Simulation summary

Crystal	Space group	Case	Functional	Remark	Energy of formation [eV/atom]
Ta$_{2}$ScLaO$_{8}$	Cm	-	PBEsol	-	-3.23
Sb$_{2}$O$_{3}$	-	free-standing 2D crystal	r²SCAN	doubtful: it includes the strain energy of another functional's geometry	-1.42